First-principles data

[r2SCAN+rVV10] tetragonal Tl2GeCl4 (space group I4/mmm, No. 139): avg. Bader vol. (Tl) = 33.2 Å^3, avg. Bader vol. (Ge) = 14.8 Å^3, avg. Bader vol. (Cl) = 30.7 Å^3
[r2SCAN+rVV10] orthorhombic TlCeAgS3 (space group Cmcm, No. 63): avg. Bader vol. (Tl) = 28.9 Å^3, avg. Bader vol. (Ag) = 18.9 Å^3, avg. Bader vol. (Ce) = 18.3 Å^3, avg. Bader vol. (S) = 26.9 Å^3
[r2SCAN+rVV10] rhombohedral EuSn2P2 (space group R-3m, No. 166): avg. Bader vol. (Eu) = 19.9 Å^3, avg. Bader vol. (Sn) = 24.5 Å^3, avg. Bader vol. (P) = 27.7 Å^3
[DFT (r2SCAN)] hexagonal MgPtIn (space group P-62m, No. 189): avg. Bader vol. (Mg) = 5.8 Å^3, avg. Bader vol. (Pt) = 29.9 Å^3, avg. Bader vol. (In) = 20.5 Å^3